Calculations on Mg2Pd5Sb (Pbam) with r2SCAN yield an ε″ (interband, 0.5 eV) of 73, an ε″ (interband, 0.75 eV) of 63, an ε″ (interband, 1 eV) of 37, an ε″ (interband, 1.25 eV) of 29, an ε″ (interband, 1.5 eV) of 28 and an ε″ (interband, 2 eV) of 19.
With r2SCAN, we obtain for Sc$_{3}$TeS (P2$_{1}$/m) a number of 3d electrons per scandium atom in filled states of 2.1, a normalized first moment of the occupied Sc 3d projected density of states about E$_{F}$ of -1.99 eV, a number of 5s electrons per tellurium atom in filled states of 1.7, a normalized first moment of the occupied Te 5s projected density of states about E$_{F}$ of -12.77 eV, a number of 5p electrons per tellurium atom in filled states of 4.6 and a normalized first moment of the occupied Te 5p projected density of states about E$_{F}$ of -4.46 eV.